Within HSE06 + spin-orbit coupling, the GaAs/AlAsP (P content 31.25%) interface (substrate: GaAs(001)) is found to have an Ec(AlAs0.6875P0.3125) - Ec(GaAs) of -0.0622 eV, an Ev(GaAs) - Ev(AlAs0.6875P0.3125) of 0.688 eV, a computed band gap of GaAs of 1.30 eV and a computed band gap of AlAs0.6875P0.3125 of 1.93 eV. a Si (111)/ThO2 (111) junction was studied in r2SCAN+rVV10, where its shortest film–substrate distance equals 1.76 Å. an Al5C3N (0001)/Ge (100) junction was studied in r2SCAN+rVV10, where its shortest film–substrate distance equals 2.22 Å and its interfacial dipole energy equals -1.10 eV. a Mo (110) coating on bixbyite-structured Y2O3 (110) was studied in r2SCAN+rVV10 (remark: this method failed a lab check: a work of adhesion's change between two substrates), where its work of separation W_sep equals 1.47 J/m^2, its work of adhesion (capped at twice the metal surface energy) equals 1.47 J/m^2 and its angle of contact equals 124 °. a Ru (0001)/Ba2HfS4 (001) junction was studied in r2SCAN+rVV10 (remark: this method failed a lab check: work of separation), where its work of separation W_sep equals 1.52 J/m^2. a TiN (100)/ZrGeO4 (001) junction was studied in r2SCAN+rVV10 (remark: this method failed a lab check: work of separation), where its work of separation W_sep equals 1.29 J/m^2. the Ge (110)/HoAuSn (110) interface was studied in r2SCAN+rVV10 with HSE06 band edges (remark: 4f levels left out), where its Ev(Ge) - Ev(HoAuSn) equals 0.0710 eV and its Ec(Ge) - Ec(HoAuSn) equals 0.702 eV. Within r2SCAN+rVV10, a TiGa3 (112)/CaMoO4 (001) junction is found to have a shortest film–substrate distance of 1.91 Å and an interfacial dipole energy of -0.0130 eV. Within r2SCAN+rVV10, I4/mmm MoSi2(001) on P2/c InNbO4(010) (remark: this method failed a lab check: work of separation) is found to have a work of separation W_sep of 1.99 J/m^2. Within r2SCAN+rVV10, P-6m2 NbN(10-10) on Fm-3m KH(100) (remark: this method failed a lab check: work of separation) is found to have a work of separation W_sep of 0.416 J/m^2. Within r2SCAN+rVV10 with HSE06 band edges, Fm-3m Mg2Ge(110) on P213 RuSi(110), fit 4 is found to have an Ev(Mg2Ge) - Ev(RuSi) of -0.246 eV and an Ec(Mg2Ge) - Ec(RuSi) of -0.521 eV. TiSi2 in contact with InP (110) was studied in r2SCAN with HSE06 band edges (remark: this method failed a lab check: a barrier's change between two contacts on one III–V crystal; this method failed a lab check: a barrier's change between two nitrides or other such compounds on Si or Ge), where its Schottky barrier Φn equals 0.225 eV and its Schottky barrier Φp equals 1.11 eV. Within r²SCAN, Mo on In2AsP(001) is found to have an interface energy per unit area of 0.690 J/m^2. the Ca3VN3 (100)/TaON (100) interface was studied in r2SCAN+rVV10 with HSE06 band edges, where its Ev(Ca3VN3) - Ev(TaON) equals 2.07 eV and its Ec(Ca3VN3) - Ec(TaON) equals 0.899 eV. YCu4Al2 (I4/mmm, no. 139) was studied in r²SCAN, where its bulk elastic modulus equals 120 GPa. the amorphous HfO2–OsSi3 interface was studied in r²SCAN (remark: a learned potential made the glass; this method failed a lab check: effective work function on HfO₂), where its EWF equals 3.88 eV.